GaN, Fe<sub>Ga</sub>-Li<sub>Ga</sub> pair, charge +1, spin 3, about Cs symmetry, nucleus: Ga with 4 N at 1.93 to 1.96 Å, 3.2 Å from the atom with the most spin, mean of 2 alike, the lower in isotropic coupling's size of 2 such | DFT-HSE06 (remark: may be spin-contaminated) | nuclear quadrupole coupling constant (NQCC) of gallium-69: 15.1 MHz | asymmetry of the EFG tensor: 0.46 | net spin within the atom's Voronoi cell: 0.006 electrons | s-orbital spin population in the atom's PAW sphere: -0.004 electrons | integrated p spin density inside the atomic PAW sphere: -0.003 electrons | d contribution to the site's PAW-sphere spin magnetisation: 0.013 electrons
β-Ga2O3 (C2/m), Fe on Ga's site next to Zn on Ga's site, charge 0, spin 2, on the Ga site with 4 O at a mean 1.84 Å and the Ga site with 6 O at a mean 2.00 Å, about C1 symmetry, nucleus: Ga with 6 O at 1.92 to 2.06 Å, 3.07 Å from the atom with the most spin | r²SCAN on HSE06 geometries | nuclear quadrupole coupling constant (NQCC) of gallium-69: 18.1 MHz | net spin within the atom's Voronoi cell: 0.006 electrons